First-principles data

Crystal	Symmetry	Case	Theory	Classification margin from one-shot GW [eV]
cubic Be1 Ge1 Rh2	Fm3̄m	start: HSE06	G₀W₀@HSE06 with spin-orbit coupling	1.46